- Ti₃InN(100)/SrNbO₃(010) stack: r²SCAN+rVV10 work of separation W_sep 4.12 J m-2, shortest distance across the interface 1.99 Å, work function of Ti₃InN minus that of SrNbO₃ 1.65 eV
- R-3m NaYS2(0001) on P63/mmc MoTe2(0001): r²SCAN+rVV10 work of separation W_sep 0.260 J m-2, shortest distance across the interface 3.03 Å, interface dipole -0.561 eV
- Ia-3 Lu2O3(100) on I-4 ZnGa2S4(100): r²SCAN+rVV10 work of separation W_sep 1.19 J m-2, shortest distance across the interface 1.82 Å, interface dipole -1.00 eV
- KDyS₂(0001)/SiC₂N₄(100) stack: r²SCAN+rVV10 work of separation W_sep 0.336 J m-2, shortest distance across the interface 2.76 Å, interface dipole -3.86 eV
- Pm-3m MgAu(100) on C2/m MgMoO4(110): r²SCAN+rVV10 (remark: this method failed a lab check: work of separation) work of separation W_sep 1.19 J m-2
- Pnma Sb2Se3(100) on F-43m CdTe(110): r²SCAN+rVV10 work of separation W_sep 0.188 J m-2, shortest distance across the interface 2.88 Å, interface dipole -0.178 eV
- Ca₃PN(110)/Ge(110) stack: r²SCAN+rVV10 work of separation W_sep 1.48 J m-2, shortest distance across the interface 1.85 Å, interface dipole -2.55 eV
- Y₂GeO₅(201̄)/hexagonal MoTe₂(0001) stack, lattice match 2: r²SCAN+rVV10 work of separation W_sep 0.386 J m-2, shortest distance across the interface 2.82 Å, interface dipole 0.0300 eV
- Tl(0001)/Tm(0001) stack: r²SCAN+rVV10 work of separation W_sep 2.08 J m-2, shortest distance across the interface 3.26 Å, work function of Tl minus that of Tm 0.161 eV
- Ag₃Sn(100)/BaZnO₂(0001) stack: r²SCAN+rVV10 (remark: this method failed a lab check: work of separation) work of separation W_sep 1.30 J m-2
- Ge₃N₄(101̄0)/AlInP₂(100) [zincblende (110)] stack: r²SCAN+rVV10 work of separation W_sep 2.24 J m-2, shortest distance across the interface 1.86 Å, interface dipole -1.00 eV
- F-43m BN(110) on I-42m Cu2CdGeTe4(110): r²SCAN+rVV10 work of separation W_sep 0.453 J m-2, shortest distance across the interface 2.07 Å, interface dipole 0.179 eV
- Na(100)/PdAs₂(100) stack: r²SCAN+rVV10 work of separation W_sep 1.49 J m-2, shortest distance across the interface 2.83 Å, work function of Na minus that of PdAs₂ -2.48 eV
- tetragonal BaTiO₃(100)/trigonal La₂O₃(0001) stack: r²SCAN+rVV10 work of separation W_sep 1.55 J m-2, shortest distance across the interface 1.85 Å, interface dipole 0.827 eV
- ScAuSn(100)/Ca₂GeO₄(101) stack: r²SCAN+rVV10 work of separation W_sep 1.13 J m-2, shortest distance across the interface 2.10 Å, interface dipole 2.95 eV
- Hf(101̄0)/GdSb(100) stack: r²SCAN+rVV10 work of separation W_sep 2.19 J m-2, shortest distance across the interface 2.83 Å, work function of Hf minus that of GdSb -0.102 eV